Simulation summary

a-InGaZnO4 at a low density of 4.75 g/cm³, Zn atom (neighbours O at 1.93, 1.95, 2.01 and 2.03 Å; nearest metal Zn at 2.81 Å; 2.49 Å from the defect) at an O vacancy (charge +1; the missing O was bonded to 2 In and 1 Ga; nearest metals In at 1.6 Å, Ga at 1.9 Å, Zn at 2.5 Å, In at 2.8 Å and Ga at 3.0 Å)
functional: HSE06 on r²SCAN geometries
remark: not checked against measurements; a learned potential made the glass; the isotropic part lacks core polarization; this form is never the stable one in HSE06
isotropic ⁶⁷Zn hyperfine coupling: -12.5 MHz
principal ⁶⁷Zn hyperfine value (smallest in size): -10.6 MHz
principal ⁶⁷Zn hyperfine value (middle in size): -12.5 MHz
principal ⁶⁷Zn hyperfine value (largest in size): -14.4 MHz